[optB86b-vdW+U] LuZr2N3 in P-3m1: average volume per atom = 12.3 A^3/atom
[DFT-HSE06] HgSnF6 in R-3: ΔEf = -2.20 eV/atom
[HISS] beta-Co2As2O7 in C2/m, pressure: 5 GPa: theoretical E_gap = 5.22 eV
[r²SCAN+D3(BJ)] NiPdTe4 in P2/m: average volume per atom = 23.4 A^3/atom
[HISS] Al2CuRu in R3m, constrained to the AgCuAl2 lattice: N(E) within ~0.2 eV of EF = 0.244 states/eV per atom
[rSCAN] Ba2AsCl in R-3m: electron effective mass m* = 0.47 m0
[r²SCAN+D4] In2Al5Sb7 in I-4m2: theoretical E_gap = 1.25 eV
[DFT-PBEsol] Sr3AsSb in Pmmn: vt (polycrystal) = 2.161 km/s, θD from elastic constants = 219.8 K
[DFT-HSE06] Nb2Mg3O8 in C2/m, [001] axis strained uniaxially by -3%: a-axis lattice constant = 10.49 Å, unit-cell edge length b = 6.135 Å, cell parameter along the c axis = 5.024 Å, D_calc = 4.255 g/cm³, mean NN distance = 1.891 Å, shortest Nb–X distance (X in the first shell) = 1.823 Å
[DFT-PBEsol] CdAg2GeS2Se2 in Fmm2: ΔEf = -0.30 eV/atom
[DFT-r2SCAN] AlGa2ZnCa in I-4m2: ΔEf = -0.44 eV/atom
[r²SCAN+SOC] AlIn3Sb3As in Pmm2: excess enthalpy over a mechanical mixture of Pmm2 In3AlAs4 and Pmm2 In3AlSb4 = 17.18 meV atom⁻¹